Crystal  Symmetry  Case  lab value  Functional  Result
PtWS₂Se₂  C2/m, #12  2 GPa  -  r2SCAN+rVV10  cell length a 12.17 Å; lattice constant b 3.457 Å; c 6.310 Å; mass per unit volume 8.467 g/cm³; ⟨d_NN⟩ 2.433 Å; minimum first-shell coordination distance d_min of Pt 2.406 Å
Ta₅CB₄  R3̄m, #166  3 GPa  -  PBEsol  cell length a 3.192 Å; c 39.30 Å; mass per unit volume 13.79 g/cm³; ⟨d_NN⟩ 2.259 Å; average distance from the B site to its 6 nearest neighbors 2.266 Å
Re₂TaTi  Pmmm, #47  -  -  PBEsol  cell length a 3.122 Å; lattice constant b 4.356 Å; c 4.503 Å; mass per unit volume 16.30 g/cm³; ⟨d_NN⟩ 2.680 Å; minimum first-shell coordination distance d_min of Ti 2.680 Å
ZrO2  P42/nmc  +1.5% biaxial strain in the (110) plane  unstrained ZrO2 (tetragonal, P42/nmc): a = 5.11 Å (face-centred fluorite-type cell), density = 6.1 g/cm³ (high-temperature form)  PBE  cell length a 3.639 Å; c 5.359 Å; mass per unit volume 5.767 g/cm³; ⟨d_NN⟩ 2.079 Å; minimum first-shell coordination distance d_min of Zr 2.079 Å; first-shell Zr bond distance (max.) 2.079 Å
Pd₅Pt₃Si₈  Pm, #6  -  -  r²SCAN  cell length a 5.597 Å; lattice constant b 3.524 Å; c 12.10 Å; mass per unit volume 9.338 g/cm³; ⟨d_NN⟩ 2.430 Å; angle β between the conventional lattice vectors a and c 90.00 °
SnNbMoSe6  P3m1  -  -  rev-vdW-DF2  cell length a 3.574 Å; c 18.37 Å; mass per unit volume 6.384 g/cm³; ⟨d_NN⟩ 2.631 Å
W3MoSe8  Pmm2  +3% biaxial strain in the (010) plane  -  rev-vdW-DF2  cell length a 3.402 Å; lattice constant b 12.90 Å; c 5.893 Å; mass per unit volume 8.215 g/cm³; ⟨d_NN⟩ 2.563 Å; minimum first-shell coordination distance d_min of Se 2.558 Å
ordered NiGe₀.₅Si₀.₅  Pmc2₁, #26  uniaxially strained by +3% along [100]  -  PBEsol  cell length a 3.489 Å; lattice constant b 5.557 Å; c 5.167 Å; mass per unit volume 7.231 g/cm³; ⟨d_NN⟩ 2.294 Å; minimum first-shell coordination distance d_min of Ge 2.318 Å
Ga₃SbS₄  I4/mmm, #139  (001) biaxial strain, ε = -1.5%  -  r²SCAN  cell length a 5.348 Å; c 10.85 Å; mass per unit volume 4.915 g/cm³; ⟨d_NN⟩ 2.670 Å; minimum first-shell coordination distance d_min of S 2.664 Å; first-shell S bond distance (max.) 2.760 Å
ordered ZnSe₀.₅Te₀.₅  Pm, #6  (001) biaxial strain, ε = -2.25%  -  r²SCAN  cell length a 7.042 Å; lattice constant b 4.079 Å; c 10.33 Å; mass per unit volume 5.665 g/cm³; ⟨d_NN⟩ 2.479 Å; minimum first-shell coordination distance d_min of Te 2.581 Å
Cd3HgS3Se  Pm  -1.5% uniaxial strain along [001]  -  PBEsol  cell length a 6.842 Å; lattice constant b 4.214 Å; c 7.132 Å; mass per unit volume 5.758 g/cm³; ⟨d_NN⟩ 2.541 Å; minimum first-shell coordination distance d_min of Hg 2.534 Å
NiIr₅Mg₂C₂  P4/mbm, #127  -  -  PBE  cell length a 9.435 Å; c 2.859 Å